Formula & Symmetry & Functional & Result \\
\hline
tetragonal LaNiRhSnP & P4/nmm, No. 129 & r2SCAN & mean Bader basin volume V$_{Bader}$ of La 20.2 Å3; mean Bader basin volume V$_{Bader}$ of Ni 15.2 Å3; mean Bader basin volume V$_{Bader}$ of Rh 16.9 Å3; mean Bader basin volume V$_{Bader}$ of Sn 21.1 Å3; mean Bader basin volume V$_{Bader}$ of P 16.7 Å3 \\
La3Ga & Pm-3m & r2SCAN & mean Bader basin volume V$_{Bader}$ of La 28.5 Å3; mean Bader basin volume V$_{Bader}$ of Ga 34.5 Å3 \\
orthorhombic Y$_4$Si$_7$ & Pmm2, No. 25 & r2SCAN & mean Bader basin volume V$_{Bader}$ of Y 16.1 Å3; mean Bader basin volume V$_{Bader}$ of Si 22.4 Å3 \\
cubic TiFeNiSn & F$\bar{4}$3m, No. 216 & r2SCAN & mean Bader basin volume V$_{Bader}$ of Ti 10.2 Å3; mean Bader basin volume V$_{Bader}$ of Fe 14.1 Å3; mean Bader basin volume V$_{Bader}$ of Ni 14.3 Å3; mean Bader basin volume V$_{Bader}$ of Sn 18.3 Å3 \\
triclinic C$_{26}$H$_{22}$N$_2$O$_{10}$S$_2$ & P$\bar{1}$, No. 2 & r2SCAN+rVV10 & mean Bader basin volume V$_{Bader}$ of C 10.0 Å3; mean Bader basin volume V$_{Bader}$ of H 5.1 Å3; mean Bader basin volume V$_{Bader}$ of O 17.7 Å3; mean Bader basin volume V$_{Bader}$ of N 13.4 Å3; mean Bader basin volume V$_{Bader}$ of S 5.1 Å3 \\
cubic Rb$_4$PbU$_3$S$_{12}$ & Im$\bar{3}$m, No. 229 & r2SCAN+rVV10 & mean Bader basin volume V$_{Bader}$ of Rb 28.3 Å3; mean Bader basin volume V$_{Bader}$ of Pb 21.7 Å3; mean Bader basin volume V$_{Bader}$ of U 17.4 Å3; mean Bader basin volume V$_{Bader}$ of S 31.5 Å3 \\
orthorhombic MoPt$_2$ & Cmcm, No. 63 & r2SCAN & mean Bader basin volume V$_{Bader}$ of Mo 12.6 Å3; mean Bader basin volume V$_{Bader}$ of Pt 16.4 Å3 \\
rhombohedral BaYTe2 & No. 160 & r2SCAN+rVV10 & mean Bader basin volume V$_{Bader}$ of Ba 30.9 Å3; mean Bader basin volume V$_{Bader}$ of Y 17.4 Å3; mean Bader basin volume V$_{Bader}$ of Te 45.7 Å3 \\
SrGeP2 & C2/c & r2SCAN & mean Bader basin volume V$_{Bader}$ of Sr 19.9 Å3; mean Bader basin volume V$_{Bader}$ of Ge 16.3 Å3; mean Bader basin volume V$_{Bader}$ of P 30.5 Å3 \\
tetragonal Cu$_5$SeS$_2$ & I4/mmm, No. 139 & r2SCAN+rVV10 & mean Bader basin volume V$_{Bader}$ of Cu 12.0 Å3; mean Bader basin volume V$_{Bader}$ of Se 19.1 Å3; mean Bader basin volume V$_{Bader}$ of S 22.4 Å3 \\
C28H26N2Te2 & P-1 & r2SCAN+rVV10 & mean Bader basin volume V$_{Bader}$ of C 10.7 Å3; mean Bader basin volume V$_{Bader}$ of H 7.0 Å3; mean Bader basin volume V$_{Bader}$ of N 11.8 Å3; mean Bader basin volume V$_{Bader}$ of Te 35.7 Å3 \\
Fe3GaAl & R-3m & r2SCAN & mean Bader basin volume V$_{Bader}$ of Fe 14.2 Å3; mean Bader basin volume V$_{Bader}$ of Ga 16.1 Å3; mean Bader basin volume V$_{Bader}$ of Al 9.6 Å3 \\
Ba2Sc2Bi2P & I4/mmm & r2SCAN+rVV10 & mean Bader basin volume V$_{Bader}$ of Ba 32.1 Å3; mean Bader basin volume V$_{Bader}$ of Sc 12.7 Å3; mean Bader basin volume V$_{Bader}$ of Bi 52.8 Å3; mean Bader basin volume V$_{Bader}$ of P 28.5 Å3 \\
CrPdPt2 & P4/mmm & r2SCAN & mean Bader basin volume V$_{Bader}$ of Cr 9.8 Å3; mean Bader basin volume V$_{Bader}$ of Pd 14.7 Å3; mean Bader basin volume V$_{Bader}$ of Pt 17.4 Å3 \\
monoclinic NbVTe$_4$ & P2/m, No. 10 & r2SCAN+rVV10 & mean Bader basin volume V$_{Bader}$ of Nb 15.3 Å3; mean Bader basin volume V$_{Bader}$ of V 11.6 Å3; mean Bader basin volume V$_{Bader}$ of Te 34.3 Å3 \\
hexagonal TiMnSi & P$\bar{6}$2m, No. 189 & r2SCAN & mean Bader basin volume V$_{Bader}$ of Ti 10.6 Å3; mean Bader basin volume V$_{Bader}$ of Mn 13.3 Å3; mean Bader basin volume V$_{Bader}$ of Si 19.0 Å3 \\
BaNiCuAl5 & Imm2 & r2SCAN & mean Bader basin volume V$_{Bader}$ of Ba 25.3 Å3; mean Bader basin volume V$_{Bader}$ of Ni 28.8 Å3; mean Bader basin volume V$_{Bader}$ of Cu 27.1 Å3; mean Bader basin volume V$_{Bader}$ of Al 13.3 Å3 \\
monoclinic CH$_7$N$_9$ & P2$_1$/c, No. 14 & r2SCAN+rVV10 & mean Bader basin volume V$_{Bader}$ of C 4.1 Å3; mean Bader basin volume V$_{Bader}$ of H 3.1 Å3; mean Bader basin volume V$_{Bader}$ of N 13.9 Å3 \\
Sr6CdHf(BO3)6 & R-3 & r2SCAN & mean Bader basin volume V$_{Bader}$ of Sr 16.5 Å3; mean Bader basin volume V$_{Bader}$ of Cd 14.5 Å3; mean Bader basin volume V$_{Bader}$ of Hf 9.6 Å3; mean Bader basin volume V$_{Bader}$ of B 1.5 Å3; mean Bader basin volume V$_{Bader}$ of O 15.0 Å3 \\
rhombohedral Nb$_2$VMo$_2$ & R$\bar{3}$m, No. 166 & r2SCAN & mean Bader basin volume V$_{Bader}$ of Nb 15.7 Å3; mean Bader basin volume V$_{Bader}$ of V 11.8 Å3; mean Bader basin volume V$_{Bader}$ of Mo 18.4 Å3 \\
Sr2CuO2(CO3) & I4/m & r2SCAN & mean Bader basin volume V$_{Bader}$ of Sr 16.4 Å3; mean Bader basin volume V$_{Bader}$ of Cu 10.1 Å3; mean Bader basin volume V$_{Bader}$ of C 2.9 Å3; mean Bader basin volume V$_{Bader}$ of O 13.7 Å3 \\
tetragonal Sr$_2$CoPdN & P4/mmm, No. 123 & r2SCAN & mean Bader basin volume V$_{Bader}$ of Sr 18.4 Å3; mean Bader basin volume V$_{Bader}$ of Co 18.5 Å3; mean Bader basin volume V$_{Bader}$ of Pd 32.6 Å3; mean Bader basin volume V$_{Bader}$ of N 14.4 Å3 \\
trigonal Mg$_3$Zn$_8$Sn & P3m1, No. 156 & r2SCAN & mean Bader basin volume V$_{Bader}$ of Mg 6.7 Å3; mean Bader basin volume V$_{Bader}$ of Zn 19.2 Å3; mean Bader basin volume V$_{Bader}$ of Sn 26.1 Å3 \\
monoclinic CsSbBr$_6$ & C2/m, No. 12 & r2SCAN+rVV10 & mean Bader basin volume V$_{Bader}$ of Cs 40.6 Å3; mean Bader basin volume V$_{Bader}$ of Sb 15.1 Å3; mean Bader basin volume V$_{Bader}$ of Br 38.1 Å3 \\